When the etch step (*O)SiF3 + HCl(g) → *OH + SiClF3(g) (HCl breaking the last Si-O back bond; once the site has reacted with 2 HF) on low-cristobalite SiO₂(101) surface with 4.9 F per 100 Å² (periodic slab with a lateral area of 1.63 nm²) is calculated with HSE06-D3(BJ)//r2SCAN+rVV10 with a ωB97M-V cluster correction (remark: r2SCAN+rVV10 missed its lab check on barriers), the activation barrier relative to the adsorbed reactants is 1.40 eV, the relative TS energy (separated reactants = 0) is 1.15 eV, the reverse barrier from the adsorbed products is 1.07 eV and the overall barrier height (greatest energy of any state above any preceding one, desorption steps included) is 1.40 eV.
When the reaction Si-H* + SiMe3(NMe2) → Si-NMe2* + SiHMe3 (ligand's swap with surface hydrogen) on H-passivated Si(100)-(2×1), each dimer atom bonded to one H (1.18 nm² slab cell) is calculated with RPBE//r2SCAN+rVV10 (remark: not checked against measurements), the activation barrier relative to the adsorbed state is 2.32 eV, the saddle-point energy relative to the separated reactants is 2.64 eV, the reverse barrier from the adsorbed products is 2.21 eV and the overall kinetic barrier for reaction and desorption (largest cumulative climb between any state and a later one) is 2.64 eV.